Calculated properties

- F interstitial in amorphous Ga-Zn-O (Ga:Zn = 1:2), charge -1, as a fluoride ion, with F bonded to Zn at 2.05 Å, Zn at 2.05 Å, Zn at 2.09 Å, Zn at 2.44 Å: r²SCAN (remark: a learned potential made the glass) highest local vibrational mode frequency of the defect (harmonic, frozen host) 345 cm⁻¹, Bader partial charge on that fluorine -0.80 e
- interstitial Cl in amorphous Ga-Zn oxide (Ga:Zn = 1:1), charge -1, as a chloride ion, with Cl bonded to Zn at 2.27 Å, Zn at 2.59 Å, Zn at 2.73 Å: r²SCAN (remark: a learned potential made the glass) highest local vibrational mode frequency of the defect (harmonic, frozen host) 275 cm⁻¹, Bader partial charge on that chlorine -0.67 e
- interstitial Cl in amorphous In-Ga-Zn-O with an In:Ga:Zn atomic ratio of 2:3:1, charge -1, as a chloride ion, with Cl bonded to In at 2.55 Å, In at 2.76 Å: r²SCAN (remark: a learned potential made the glass) highest local vibrational mode frequency of the defect (harmonic, frozen host) 243 cm⁻¹, Bader partial charge on that chlorine -0.69 e